Simulation summary

* Ru_Si defect 3.3 Å beneath the Ni/Si-terminated (010) surface of NiSi, unit cell with b < a < c: rev-vdW-DF2 height of Ru above the clean surface's top atoms -2.93 Å, displacement of Ru from the lattice site 0.72 Å, distance from Ru to the nearest Si 2.38 Å, distance from Ru to the nearest Ni 2.53 Å, Bader charge of Ru -0.45 e, largest displacement of a host atom 1.00 Å